Q: What does DFT (PBEsol) give for BeCd₃Te₄ (Amm2, No. 38) (remark: without LO-TO splitting)?
A: The top zone-centre optical mode is 406 cm^-1.